## reaction TaH2Cp2* → TaHCp2* + H* on N-terminated ε-TaN(10-11)
RPBE//rev-vdW-DF2 results
remark: an adsorbate's ring lies on the surface, and has nearly left its metal
activation barrier from the adsorbed reactant: 0.24 eV

## aqueous-phase Si-H cleavage reaction between HF and the Si(SiH<sub>3</sub>)<sub>3</sub>-H cluster representing silicon, 4 further explicit waters, etchant at 1 mol/L, associative path
r²SCAN-D4/SMD//B3LYP-D4 results
remark: this method missed its lab check; the change with temperature is unreliable
log10 of the Eyring rate per bond in s⁻¹ (80 °C, 1 mol/L of etchant): -1.3

## fluorinated beta-Ga<sub>2</sub>O<sub>3</sub>(010), 11.6 F/nm², ligand transfer F* + TiCl4 → Cl* + TiFCl3, which hands Cl to a top Ga atom (originally bonded to 3 F and 2 O; already with 2 Cl in place of as many F), 1.37 nm² cell
rev-vdW-DF2//r²SCAN+rVV10 results
remark: not checked against measurements; the surface is metastable, as it has a lower form
adsorption energy before reaction (negative if bound): -1.05 eV

## amorphous ternary oxide containing indium and zinc in a mole ratio of 1 to 2, O atom (bonded to 2 In and 2 Zn at 1.99 to 2.18 Å), defect-free, quenched sample 6
r²SCAN results
remark: such values missed their lab check; a learned potential made the glass
quadrupole coupling C_Q of ¹⁷O: 2.74 MHz
field-gradient asymmetry η: 0.43